Task: estimate the r²SCAN+rVV10//rev-vdW-DF2 result for the surface reaction MoO2Cl2_ad → MoO2Cl_ad + Cl_ad on Si-terminated MoSi2(112) (tetragonal phase) in the presence of 12.1 coadsorbed O per nm² (1.24 nm² cell) (remark: the same calculation in rev-vdW-DF2 missed its lab check on clean surfaces' barriers; the layer has a lower arrangement that the search missed; the saddle has no imaginary mode on a rigid slab; the surface itself rearranges; the layer rearranges into a higher form than its reference, and a lower one may exist; may include a further rebuilding of the surface; DFT didn't follow the whole path).
Answer: E_TS − E(gas-phase reactant) 0.31 eV